Computed values

HSE06+D3 run on Zn2NOF5 (P31m) finished: energy of formation = -1.7 eV per atom
r2SCAN meta-GGA run on TlI3 (P-3c1), gap: HSE06, wavelength: 589, thickness: 500 finished: calculated Kane energy of the transition across the least direct gap = 0.04 eV
HISS run on sulvanite-type Cu3TaS4 (P-43m) finished: calculated band gap by HISS = 3.28 eV, calculated excess of the least direct gap over the band gap by HISS = 0.54 eV [experimental value: band gap = 2.75 eV (sulvanite)]
AMSET, without screening, in r2SCAN with spin-orbit coupling run on Cu2S (P43212), temperature: 600, carriers: holes, doping: 19 finished: mobility of holes at 600 K by AMSET = 8 cm²/(V s), Seebeck coefficient with 10¹⁹ holes per cm³ at 600 K by AMSET = 573 μV/K, peak power factor with holes at 600 K by AMSET = 29.4 μW/(cm K²)
r2SCAN meta-GGA run on Hf2TiPt3Zn3 (Cmcm), (021) surface finished: work function = 3.9 eV
r2SCAN meta-GGA run on Ag2ZnSiO4 (P2_1) finished: energy of formation = -1.6 eV per atom
HSE06 hybrid DFT run on Li2MgGeTe4 (I-4) finished: calculated band gap = 1.9 eV
Boltzmann equation in r2SCAN+U run on Li2NiSnO4 (P4_122), temperature: 300 finished: mean width of the phonons, as a share of their frequency, in r2SCAN+U at 300 K = 5.4 %
r2SCAN meta-GGA run on Zr5Al3C (P6_3/mcm), (10-12) slab finished: surface energy = 1.9 J/m²
r2SCAN meta-GGA run on MgZn4InGaO8 (R3m), (10-11) slab finished: surface energy = 1.1 J/m²
r2SCAN meta-GGA run on InF3 (Cmcm) finished: net moment = 0.0 μB per atom
r2SCAN meta-GGA run on LiTi3N4 (Pm-3m) finished: density = 4.72 g/cm³, energy above competing phases = 65 meV/atom, cohesive energy = 6.01 eV/atom, states at Fermi level = 0.14 per eV per atom
r2SCAN meta-GGA run on Tl3TeO6 (R3) finished: calculated band gap = 0.4 eV
r2SCAN+U, with HSE06's ε∞ run on CuBe4O5 (C2) finished: highest vibration at Γ, with the longitudinal shift = 1012 cm⁻¹, width of negative permittivity between 770 and 1250 cm⁻¹ = 173 cm⁻¹
r2SCAN+rVV10 run on POBr (P2_12_12_1) finished: energy of formation = -1.1 eV per atom
r2SCAN+rVV10 run on TeO2 (P2_12_12_1) finished: density = 5.83 g/cm³, energy above competing phases = -59 meV/atom, cohesive energy = 3.85 eV/atom [experimental value: TeO2 (P41212): cohesive energy = 3.57 eV per atom (heats of formation); TeO2 (paratellurite, P43212): density = 6.018 g/cm³ (X-ray)]
DFT (PBEsol) run on Pd4Au4Sb (I4/mmm) finished: calculated band gap = 0.0 eV
r2SCAN meta-GGA run on V6GaSi (Pm-3) finished: net moment = 0.3 μB per atom
strained cells' stresses (r2SCAN+rVV10) run on RbIn5Te8 (I-4m2), temperature: 600, bands: hse06, carriers: holes, doping: 19 finished: longitudinal modulus, as AMSET was given it = 37 GPa
r2SCAN+U run on Mg3Ni4O8 (R-3m) finished: shear modulus = 106 GPa, Young's modulus = 264 GPa
Boltzmann equation in PET-OMat, on a structure that the potential relaxed and DFT didn't run on PbVO3 (P4mm), temperature: 300 finished: share of the lattice thermal conductivity that is tunnelling between modes at 300 K by the Boltzmann equation in a learned potential = 3.43 %, share of the heat-carrying phonons' scattering that is by four-phonon collisions at 300 K by the Boltzmann equation in a learned potential = 12.9 %, free path beyond which half of the heat is carried at 300 K by the Boltzmann equation in a learned potential = 40.2 nm, lattice thermal conductivity along a at 300 K by the Boltzmann equation in a learned potential = 7.07 W/(m K), lattice thermal conductivity along b at 300 K by the Boltzmann equation in a learned potential = 7.07 W/(m K), lattice thermal conductivity along c at 300 K by the Boltzmann equation in a learned potential = 3.83 W/(m K)
r2SCAN+rVV10 run on KVO3 (Pbcm), (130) slab (remark: perhaps lowered by a distortion) finished: surface energy = 0.5 J/m²
r2SCAN+rVV10 run on Ba2ZrF8 (Pnma), (111) surface finished: surface energy = 0.6 J/m²
HSE06 hybrid DFT run on YB3O6 (Pbcn) finished: net moment = 0.0 μB per atom